Computed values

an interstitial H atom close to the interface between Al₂O₃ and 4H-SiC(0001) (0.2 Å into the amorphous Al2O3 from interface 2, the C face, (000-1), of 4H-SiC against Al2O3, bonded to 1 C at charge +1, bonded to 1 C at charge -1) was studied in HISS (remark: one site in one model; includes a wider rearrangement of the stack; not converged with the cell's size; the same calculation in HSE06 missed its lab check), where its (+1/-1) charge transition level above the VBM of 4H-SiC equals 0.95 eV.
Within r²SCAN, an In atom (bonded to 5 O; to 6 O without the defect; 2.34 Å from the defect) at an O vacancy (charge 0; the missing O was bonded to 2 In, 1 Ga and 1 Zn; nearest metals In at 2.3 Å, In at 2.4 Å, Zn at 2.5 Å, Ga at 3.0 Å and Zn at 3.2 Å) in amorphous multicomponent oxide with In, Ga and Zn cations in a mole ratio of 2:1:3 (remark: not checked against measurements; a learned potential made the glass; with the core hole its sign may differ) is found to have an In 1s XPS binding energy shift (initial-state approximation) referenced to the mean of all In sites in the defect-free film of 0.17 eV and an initial-state contribution to the In 1s binding energy shift, referenced to the same atom with no defect present of 0.22 eV.
Within ωB97M-V//ωB97X-D3(BJ), the gas-phase channel e⁻ + YCl₃·C5H5N → YCl₃⁺ + C5H5N + 2 e⁻ (py: pyridine) (remark: not checked against measurements) is found to have a thermodynamic threshold energy at 0 K of 12.23 eV.
Within PBEsol on HSE06 geometries, Nb at a substitutional site in carbon (C) [Fd-3m] (charge -1, spin 1, about Td symmetry, nucleus: C with 4 C at 1.52 to 1.54 Å, 5.07 Å from the atom with the most spin, mean of 12 alike) is found to have an isotropic ¹³C hyperfine coupling constant of 2.01 MHz, a b(¹³C) (where A∥ = a + 2b) of 0.09 MHz and a Voronoi atomic spin population ρ of 0.002 electrons.
TiO₂ in the rutile structure with Sr on 1 of the Ti sites and 1 O site left vacant in 12 formula units (lowest arrangement found, stress-free, space group P1, the ideal rutile cell's axes a ≤ b, single domain at 0 K and fixed strain) was studied in DFT-LDA (remark: the same calculation in r2SCAN+rVV10 missed its lab check; the rutile cell is probably only metastable; the rutile cell is partly reconstructed; the rutile cell can't hold a distortion that may lower it; the cell is polar, so this may be a frozen ferroelectric's response; undoped rutile TiO2 comes out much too soft), where its average static permittivity ⟨εs⟩ equals 62.1, its static dielectric constant along a equals 54.1, its zero-frequency dielectric constant for E ∥ b equals 63.4 and its εc(0) equals 68.9.
Nb replacing Si in 4H-silicon carbide [P6₃mc] (4H polytype, charge -1, spin 1, on the quasi-cubic site of Si, about C3v symmetry, nucleus: Si with 4 C at 1.83 to 1.90 Å, 3.13 Å from the atom with the most spin, mean of 6 alike) was studied in DD-PBE0 on HSE06 geometries, where its Voronoi atomic spin population ρ equals 0.020 electrons.
Within DD-PBE0 on r2SCAN geometries, an extra Au atom in hydrogenated amorphous silicon carbonitride (SiCN:H) with 39% H (Fermi level at mid-gap) (remark: not checked against measurements; the glass is a bond-switching model; no lower charge was tried) is found to have a lowest-energy charge state of -1 e.
Fe replacing B in boron nitride (BN) [F-43m] (net spin 0 μB at charge +1 and 1 μB at charge 0, in a metastable form at charge 0) was studied in DD-r2SCAN (remark: a lower electronic state was found), where its trap level Et − Ev (+1/0) equals 2.18 eV and its trap depth Ec − Et (+1/0) equals 4.50 eV.
The N-Al pair (N_O–Al_Zr) in HZO (HfZrO₄) [Pc] (polar orthorhombic phase, Hf and Zr in alternate (001) planes, charge +1, spin 1/2, on the O site with 1 Hf and 2 Zr at a mean 2.11 Å, about C1 symmetry, nucleus: O with 1 N at 1.41 Å, 1 Zr at 2.16 Å and 1 Hf at 2.26 Å, 1.41 Å from the atom with the most spin) was studied in r2SCAN on HSE06 geometries (remark: in a test radical the isotropic part was over 25% off the all-electron value), where its a_iso(¹⁷O) equals -18.1 MHz and its ¹⁷O anisotropic hfi parameter (A∥ − a)/2 equals -18.2 MHz.
Within r2SCAN ΔSCF on r2SCAN+rVV10 geometries, a Si atom (in C3H9Si; bonded to 3 C, and to 3 Ru of the surface) of the adsorbed product of the step SiMe3(NMe2) → SiMe3* + NMe2* on Ru(0001) (clean surface) (coverage 0.99 per nm²) (remark: its lab check passed, but had no case like this; the product may have lower forms) is found to have a Si 2p3/2 BE (vs. EF, one-point calibration to experiment) of 99.74 eV.
Ni on Cd's site in zinc-blende CdTe [F-43m] (net spin 2 μB at charge 0 and 1 μB at charge -1) was studied in r²SCAN (remark: such values missed their lab check), where its reorganization energy in charge state 0, from the optimized geometry of charge state -1 equals 0.15 eV, its Huang–Rhys factor for lattice relaxation after the charge-state change -1 → 0, evaluated in charge state 0 equals 16, its effective phonon energy at charge 0, 0/-1 configuration coordinate equals 8 meV, its reorganization energy in charge state -1, from the optimized geometry of charge state 0 equals 0.15 eV, its Huang–Rhys factor for lattice relaxation after the charge-state change 0 → -1, evaluated in charge state -1 equals 15 and its effective phonon energy at charge -1, 0/-1 configuration coordinate equals 8 meV.
A Zn atom (neighbours O at 1.93, 1.95 and 1.96 Å; H at 1.73 Å; nearest metal Zn at 3.00 Å; 1.73 Å from the defect) at an O vacancy holding one H (charge -1; as H on metal; the missing O was bonded to 2 In and 2 Zn; nearest metals Zn at 2.0 Å, In at 2.0 Å, Zn at 2.2 Å, In at 2.4 Å and Zn at 3.1 Å) in amorphous multicomponent oxide with In, Ga and Zn cations in a mole ratio of 5:1:6 was studied in r²SCAN (remark: such values missed their lab check; a learned potential made the glass; it may ionize in a larger cell; metals trap two of the electrons, and in HSE06 such forms are almost never as stable as charge +1), where its ⁶⁷Zn C_Q equals 20.0 MHz and its EFG tensor asymmetry equals 0.10.
Within HSE06 ΔSCF on r2SCAN+rVV10 geometries, a surface O atom (bonded to H and Zr; accepting an H bond from O; 0.4 Å above the adsorbate-free surface's top heavy atom) beside intact adsorbed H2O2 on hydroxylated monoclinic ZrO2(-111), with 4.5 bridging OH per nm² (coverage 0.75 per nm²) (remark: its lab check passed, but had no case like this; at best metastable, as a reacted form is lower; a bond of the surface opens) is found to have an O 1s BE (vs. E_vac of the adsorbate-free surface, one-point calibration to experiment) of 535.93 eV and an oxygen 1s core-electron binding energy shift (ΔCEBE) from the same level in the substrate of 1.30 eV.
Within HSE, an interstitial C atom close to the interface between SiO₂ and 4H-SiC(1-100) (1.0 Å into the amorphous SiO2 from interface 2, bonded to 1 C + 3 Si at charge +2, bonded to 1 C + 2 Si at charge -2) (remark: one site in one model; a metastable level; includes a wider rearrangement of the stack; the defect moves or rebonds away from this site; not converged with the cell's size; this method missed its lab check; includes rebonding) is found to have a Franck–Condon level for +1 → 0 above the valence band top of 4H-SiC of 2.58 eV, an E_rel (q: +1 → 0, after the vertical transition) of 2.57 eV and a mass-weighted displacement ΔQ between charge states +1 and 0 of 14.3 amu^½ Å.
An In atom (with a share of the trapped electrons; neighbours O at 2.15, 2.21, 2.22 and 2.33 Å; nearest metal Ga at 2.58 Å; 1.54 Å from the defect) at an O vacancy with one H 3.6 Å away (charge -1; as H on metal; the missing O was bonded to 1 In and 2 Ga; the metals nearest to the vacant site are In at 1.5 Å, Ga at 1.7 Å, In at 2.5 Å, Ga at 3.0 Å and Ga at 3.3 Å) in amorphous indium gallium oxide with an atomic In:Ga ratio of 1:2 was studied in r2SCAN ΔSCF (remark: not checked against measurements; a learned potential made the glass; metals trap two of the electrons, and in HSE06 such forms are almost never as stable as charge +1; without the cell's charged background, about 0.2 eV higher per unit of positive charge), where its ΔEB(In 3d) with respect to the pristine-film In average equals -0.32 eV.
the reaction Al(C2H5)(acac)* → Al(acac)* + C2H5* on Al/Ru-terminated RuAl(110) (acac: acetylacetonate) was studied in harmonic transition-state theory on RPBE//rev-vdW-DF2, where its lg(k_fwd/s⁻¹) at 200 °C equals 13.0, its lg(k_fwd/s⁻¹) at 300 °C equals 13.1, its lg(k_fwd/s⁻¹) at 400 °C equals 13.1 and its log10(k_rev/s⁻¹) at 300 °C, per site at unit coverages equals 6.7.
The band of the antisymmetric C-H stretch of CH3 bonded to two Zn (the higher in wavenumber of 2 such; one mode per cell) at the reacting site after the step AlMe2* → AlMe* + Me* (earlier: AlMe3 monomer dissociates at its bond to Me) on clean a-InGaZnO₄ (1.2 nm² cell) was studied in GGA-PBEsol (remark: not checked against measurements; one small patch, and a learned potential made the glass; the product may have lower forms; rough, from few k-points), where its infrared band strength per cell, summed over the two in-plane axes equals 0.4 km/mol.
Within HSE, the vacancy-Zn pair (V_Al–Zn_Al) in wurtzite aluminum nitride (net spin 3 μB at charge -1 and 2 μB at charge -2) (remark: the spin is unsure; the pair isn't bound at some charges; such values missed their lab check) is found to have an emission linewidth at 0 K for electron capture by the -1 charge state of 0.48 eV and an emission FWHM at 0 K for hole capture in charge state -2 of 0.48 eV.
Within ωB97M-V/SMD//B3LYP-D4 with no outer waters, [Co(C₆H₅N₃)(OH)(H₂O)₄]²⁺(aq) (octahedral, singlet, ligand bound by 1 ring N, protonated at ring N; ligand, in any protonation state: benzotriazole) is found to have an IAO partial charge of Co of 1.45 e, an intrinsic atomic orbital charge on the benzotriazole ligand of 0.31 e, an IAO group charge averaged over the water ligands of 0.19 e, an intrinsic atomic orbital (IAO) charge of the hydroxo ligand of -0.53 e and a partial charge on the most positive H atom from intrinsic atomic orbital analysis of 0.450 e.
a vertical stack of monolayer SnS₂ (top) and polar monolayer CuBiP₂S₆ (bottom) (√3×√3 on 1×1 cells, rotated by 30°, the polar layer strained to fit, as the polar layer's dipole switches from away from SnS2 to toward it) was studied in r2SCAN+rVV10 (remark: not checked against measurements), where its ΔE per unit area equals -1.55 meV/Å^2, its change in the electrostatic potential step ΔV (vacuum above minus vacuum below) equals 0.632 V, its variation of the valence band offset (VBO), taken as the edge of SnS₂ minus that of the polar layer equals -0.336 eV, its ΔCBO (SnS₂ CBM − polar-layer CBM) equals -0.366 eV and its atom-averaged electrostatic potential shift, SnS₂ minus polar layer equals 0.358 V.
A freestanding (001) thin film (t = 1.07 nm) of titanium disilicide (TiSi₂) [Cmcm] (6 atomic layers) was studied in r²SCAN, where its electronic density of states at the Fermi energy, N(EF) equals 0.276 states/(eV atom).
Within r2SCAN+rVV10, Al₀.₇₅Sc₀.₂₅N in the flat-layer P6_3/mmc-type hexagonal structure (planarity imposed), with Zn on 4.17% and Si on 4.17% of cation sites (stress-free, one quasi-random Al32Sc12Si2Zn2N48 cell) is found to have an average Bader charge of Al of 2.52 e, an average Bader charge of Si of 3.13 e, an average Bader charge of Sc of 1.88 e, an average Bader charge of Zn of 1.12 e and an average Bader charge of N of -2.32 e.
An O atom (bonded to 1 In and 2 Ga; 3.41 Å from the defect) at interstitial H (charge +1; as a hydroxyl; nearest metals In at 2.5 Å, Ga at 2.7 Å, In at 2.7 Å, In at 2.8 Å and Ga at 2.9 Å) in amorphous indium gallium oxide with an atomic In:Ga ratio of 1:1 was studied in r²SCAN (remark: such values missed their lab check; a learned potential made the glass), where its ¹⁷O C_Q equals 5.78 MHz and its EFG tensor asymmetry equals 0.36.
Within DD-PBE0 on HSE06 geometries, the Y-C pair (Y_Al–C_Al) in alpha-aluminum oxide (charge 0, spin 1/2, about C1 symmetry, nucleus: O with 1 C at 1.38 Å and 3 Al at 1.95 to 2.18 Å, 1.38 Å from the atom with the most spin) is found to have an a_iso(¹⁷O) of -14.6 MHz, a ¹⁷O anisotropic hfi parameter (A∥ − a)/2 of -13.5 MHz, an oxygen-17 quadrupole coupling constant (QCC) of -8.95 MHz and a Voronoi atomic spin population ρ of 0.064 electrons.